hydrogen-terminated silicon (111) surface (one H per topmost atom) after uptake of 0.9 HF per square nanometer, recoil ejection of SiF from the surface, individual trajectory after a 9.024 eV surface-normal kick toward the vacuum on SiF as a whole, linked to the slab by 3 Si–Si bonds, its Si located 1.63 Å below the uppermost atom, 1.15 nm² cell at 0 K; r2SCAN molecular dynamics; atomic-sphere magnetic moment of the SiF group at t = 8.76 fs: 0.00 μ_B; atomic-sphere magnetic moment of the SiF group at t = 17.76 fs: 0.00 μ_B; atomic-sphere magnetic moment of the SiF group at t = 29.76 fs: 0.00 μ_B; atomic-sphere magnetic moment of the SiF group at t = 43.26 fs: 0.00 μ_B; atomic-sphere magnetic moment of the SiF group at t = 62.76 fs: 0.22 μ_B; atomic-sphere magnetic moment of the SiF group at t = 88.26 fs: 0.21 μ_B